Calculated properties

NbTa2Sc3C6 (C2/m) was studied in DFT-r2SCAN, where its plasma frequency equals 3.57 eV, its root-mean-square Fermi velocity equals 6.77 ×10⁵ m/s, its figure of merit ρ_0λ equals 26.8 ×10⁻¹⁶ Ω m², its ω_p,min equals 3.40 eV, its largest principal plasma frequency equals 3.68 eV and its ρλ product along the best axis equals 25.5 ×10⁻¹⁶ Ω m².
Al2Ru3Zr (P4/mmm) was studied in DFT-r2SCAN, where its Zr 4d orbital occupancy per atom equals 2.9, its mean energy of the filled zirconium 4d states measured from the Fermi level equals -2.61 eV, its Ru 4d orbital occupancy per atom equals 7.5, its mean energy of the filled ruthenium 4d states measured from the Fermi level equals -2.10 eV, its Al 3p orbital occupancy per atom equals 2.0 and its mean energy of the filled aluminum 3p states measured from the Fermi level equals -3.49 eV.
Within DFT-r2SCAN, cubic ZrPbO3 (Pm-3m) is found to have a K/μ of 2.00, a longitudinal sound velocity v_L of 5.96 km s⁻¹, a transverse elastic wave velocity v_t of 3.27 km s⁻¹, a mean acoustic wave velocity of 3.64 km s⁻¹, a T_Debye of 446 K and an amorphous limit of the lattice thermal conductivity of 1.2 W/m-K.
Bi3Pd12V (P4/mmm) was studied in DFT-r2SCAN, where its mean Bader effective charge Q_B of V equals 1.26 e, its mean Bader effective charge Q_B of Pd equals -0.27 e and its mean Bader effective charge Q_B of Bi equals 0.66 e.
ZrSc3As4 (Cmmm) was studied in DFT-r2SCAN, where its volume equals 20 Å^3/atom.
Within DFT-r2SCAN, Sn2CuTi (P4/nmm) is found to have an elastic stiffness constant C11 of 153 GPa, an elastic stiffness constant C12 of 81.4 GPa, an elastic stiffness constant C13 of 71.5 GPa, an elastic stiffness constant C33 of 140 GPa, an elastic stiffness constant C44 of 34.0 GPa and an elastic stiffness constant C66 of 57.0 GPa.
CuMg2WO6 (P21/c) was studied in DFT-HSE06, where its maximum magnitude of the atomic-sphere moment μ(Cu) equals 0.73 Bohr magnetons.
Within DFT-r2SCAN, Fe13Ge2 (P-1) is found to have an incompressibility of 160 GPa.
Within r2SCAN+rVV10, BiCaKBr6 (P-31c) is found to have a K 3p orbital occupancy per atom of 6.0, an occupied K 3p band center relative to the valence band maximum of -11.83 eV, a Bi 6s orbital occupancy per atom of 2.0, an occupied Bi 6s band center relative to the valence band maximum of -9.06 eV, a Bi 6p orbital occupancy per atom of 2.0 and a Br 4p orbital occupancy per atom of 5.6.
Within DFT-r2SCAN, CsAuHg (Pmma) is found to have a D(E_F) with spin-orbit interaction of 0.29 per eV per atom.
NbLiTeO6 (R3) was studied in DFT-HSE06, where its theoretical band gap E_g equals 3.9 eV.
Pu2NpRb3Te6 (C2/m) was studied in r2SCAN+rVV10, where its volume equals 39 Å^3/atom.